With r²SCAN, we obtain for S substituting for Al at the Σ3 (111)[1-10] symmetric tilt grain boundary in CsCl-type RuAl (substituting on the most compressed Al site, one solute atom per 0.62 nm²) (remark: not checked against measurements) a ΔE_seg from a substitutional site in bulk RuAl (negative = attractive) of -0.52 eV.